Bi1 C1 Na3 O7 Si1 (#11) was studied in DFT-r2SCAN, where its me* along a equals 0.53 m_e and its effective mass of electrons along the crystallographic b axis equals 2.0 m_e.

YZn2Si2 (yttrium zinc silicide) (#139) was studied in DFT-r2SCAN, where its bulk resistivity times mean free path along the axis where the product is largest equals 18.2 ×10⁻¹⁶ Ω m².

Ag3 As1 Se4 (#121) was studied in r²SCAN+rVV10, where its ρ_calc equals 5.78 g/cc.

Within r²SCAN+rVV10, the Ca-Mg-Bi compound Ca2MgBi2 (#36) is found to have a theoretical direct band gap of 0.94 eV and a theoretical E_gap with SO coupling of 0.13 eV.